Simulation summary

compound  space group  theory  theoretical band gap [eV]
MnP2O6  Ibam  r2SCAN+rVV10  3.82